First-principles data

compound  symmetry  method  volume per atom [A^3/atom]
CuIn5Se4S4  P-42m  r²SCAN+rVV10  26.0